Calculated properties

- Co₃Ge₂SiTi₃ (space group P6̄2m): PBEsol formation energy -0.75 eV/atom
- CoSi₂V (space group P2₁): PBE (remark: doubtful: it includes the strain energy of another functional's geometry) formation energy -0.44 eV/atom
- GaMg₆Sb (space group P6̄m2): rev-vdW-DF2 (remark: doubtful: it includes the strain energy of another functional's geometry) formation energy -0.10 eV/atom
- ordered Al₀.₄Ga₀.₆As (space group R3m): MACE-MPA-0 (machine-learned potential) formation energy -0.41 eV/atom
- AgAuTe₄ (space group P2/c): MACE-MPA-0 (machine-learned potential) formation energy -0.10 eV/atom
- Sr2ZrRuO6 (space group C2/m): PBE (remark: doubtful: it includes the strain energy of another functional's geometry) formation energy -2.56 eV/atom
- orthorhombic LaBCO: LAK (remark: doubtful: it includes the strain energy of another functional's geometry) formation energy -2.13 eV/atom
- Cs₂I₆PbSn (space group P4/mmm): MS2 (remark: doubtful: it includes the strain energy of another functional's geometry) formation energy -1.12 eV/atom